Simulation summary

1. Al₂GeMgN₄ in Pm, S atom occupying a N lattice site (S_N) (next to 1 Al, 1 Ge and 2 Mg), 1-in-16 replacement: r2SCAN+D3(BJ)-ATM calculated largest gap near EF 1.291 eV, calculated energy gap between occupied and unoccupied states 0.271 eV
2. chalcopyrite CuBSe2 in I-42d: M08-SO calculated largest gap near EF 4.555 eV, calculated energy gap between occupied and unoccupied states 4.555 eV
3. Se₈SnTi₂Zr, neutral Ti vacancy (V_Ti) in a sheet, 24-atom supercell: LDA calculated largest gap near EF 0.213 eV, calculated energy gap between occupied and unoccupied states 0.213 eV
4. AgAlSSe in I212121, Pb substituting for Al, 1 in 8: HSE06 calculated largest gap near EF 1.362 eV, calculated energy gap between occupied and unoccupied states 0.000 eV